Computed values

Within DFT-r2SCAN, Ag5Fe3Al2S10 (C2, #5) is found to have a V/N of 21.0 Å³ per atom.
MoCrC (Pna21, #33) was studied in DFT-r2SCAN, where its V/N equals 11.4 Å³ per atom.
ordered SrSe0.5S0.5 (R-3m, #166) was studied in r²SCAN+rVV10, where its V/N equals 28.8 Å³ per atom.
Cs2BaAsI (P4/nmm, #129) was studied in DFT-PBE, where its V/N equals 53.4 Å³ per atom.